Q: What does r²SCAN give for a Ga atom (bonded to 4 O; 3.78 Å from the defect) at interstitial H (charge -1; as H on metal; nearest metals In at 1.8 Å, Ga at 2.1 Å, Ga at 2.6 Å, Ga at 2.8 Å and Ga at 2.8 Å) in amorphous InGaZnO4 (cooled at 3 K/ps) (remark: not checked against measurements; a learned potential made the glass; usually not the lowest form at this charge; includes a lasting rearrangement of the glass; without the cell's charged background, about 0.2 eV higher per unit of positive charge; with the core hole its sign may differ)?
A: The initial-state Ga 1s binding energy relative to the average for gallium in the defect-free film is 0.28 eV and the Ga 1s binding energy shift in the initial-state approximation, relative to the same atom without the defect is -0.13 eV.